DFT results

Q: What does HSE06 with spin-orbit coupling give for CaPb₇Zr₄Ti₄O₂₄ [Fmm2]?
A: The excess of the least direct gap over the band gap with spin-orbit coupling in HSE06 is 0.18 eV.

Q: What does HSE06 with spin-orbit coupling give for ordered PbZr₀.₅Ti₀.₅O₃ [I4mm]?
A: The excess of the least direct gap over the band gap with spin-orbit coupling in HSE06 is 0.47 eV.